Computed values

Crystal & Case & Theory & Remark & q$_{TS}$(Si) of the reacting atom (Bader) [e] \\
\hline
β-Si$_{3}$N$_{4}$(0001) with Cl and NH coverages of 6.0 and 6.0 nm⁻², respectively & etch step Cl2(g) → Cl (near the surface, with no covalent bond to it) + Cl (on the site's own Si), with the surface's Si-Cl parted, which frees Cl, where Cl isn't free, but shares its unpaired electron with Cl, 2.6 Å away (the first reaction of Cl2 near the Si-N back bond (to *N) of (*N)2(*NH)SiCl), 1.50 nm² cell & r2SCAN+rVV10 & its electronic state is in doubt & 3.11 \\